DFT results

ZrO2 in P42/nmc, tetragonal structure, in shear on (010) along [001], other stresses relaxed | r2SCAN | Zr-O bond length (most elongated bond of this type) under a shear strain of 0%: 2.399 Å | Zr-O bond length (most elongated bond of this type) under a shear strain of 1.4%: 2.430 Å | Zr-O bond length (most elongated bond of this type) under a shear strain of 2.4%: 2.460 Å | Zr-O bond length (most elongated bond of this type) under a shear strain of 3%: 2.477 Å | Zr-O bond length (most elongated bond of this type) under a shear strain of 3.5%: 2.494 Å | Zr-O bond length (most elongated bond of this type) under a shear strain of 4.4%: 2.523 Å